Calculated properties

compound; space group; case; method; ΔH_f [eV per atom]; experiment
ZrPtAu; P-4m2; -; DFT-r2SCAN; -0.95; -
TlV3O8; P21/m; -; r2SCAN+rVV10; -2.37; -
Cs8Li4Ge12SbAs3; R3, #146; -; DFT-r2SCAN; -0.39; -
CsCl-type MgAu; -; -; DFT-r2SCAN; -0.61; -
Cs2K3Li3BaMgNi2As4S4; P-1, #2; -; r2SCANh; -1.14; -
CaGeSiO5; C2/c, #15; -; DFT-r2SCAN; -2.74; -
Lu2Hf3; P2/m; -; DFT-r2SCAN; 0.04; -
Tl15Sr16AuBr32Cl16; P2, #3; -; DFT-r2SCAN; -1.93; -
silver bismuth sulfide; Fd-3m, #227; -; r2SCAN+rVV10; -0.33; AgBiS2 (phase not stated): formation enthalpy = -118.6 kJ/mol (298 K, EMF)
Mg3GeS4; Cmmm, #65; -; r2SCAN+rVV10; -1.28; -
ThSb3N; P4/nmm, #129; -; DFT-PBEsol; -0.74; -
Zn11Fe6Ti6O32; R-3m, #166; -; r2SCAN+U; -2.21; -
Nb2Co21C6; Fm-3m, #225; -; DFT-PBEsol; -0.07; -
LiAl2AsS2; I-4m2; -; r2SCAN+rVV10; -1.14; -
Pd2Ir3Te9; Cmcm; -; DFT-r2SCAN; -0.22; -
BaTa2O6; Fm-3m; -; DFT-HSE06; -3.04; -
LaNi4Ir; Cmmm; -; DFT-r2SCAN; -0.32; -
ZrSnO4; Cmmm, #65; -; DFT-r2SCAN; -2.76; -
Ru2In3; I4/mmm, #139; -; r2SCAN+rVV10; -0.01; -
RbBaCaTeO5F; P4/nmm; -; DFT-r2SCAN; -2.48; -
Os4Ir; I4/m, #87; -; DFT-r2SCAN; 0.10; -
Cs2SnTeSe2; C2/m, #12; -; r2SCAN+rVV10; -1.02; -
SiAs2O5; Pbcm; -; HSEsol; -1.88; -
AgZn2GaTe4; I-42m, #121; -; r2SCAN+rVV10; -0.41; -
PrCoSi; P4/nmm, #129; -; DFT-r2SCAN; -0.63; -
Mg10Ni5Sc4O21; C2/c, #15; -; r2SCAN+U; -2.78; -
Sr8InSn7O24; P-1, #2; -; r2SCANh; -2.41; -
Ca2SiSe4; Pnma; -; DFT-r2SCAN; -1.55; -
TlCrGeSeS3; R-3, #148; -; DFT-r2SCAN; -0.64; -
Zr2B3Bi; P-6m2, #187; non-spin-polarized; r2SCAN+rVV10; -0.85; -
La3Lu2Al3O12; Ia-3d, #230; -; DFT-r2SCAN; -3.64; -
FeBAs; Cmcm, #63; -; DFT-r2SCAN; 0.06; -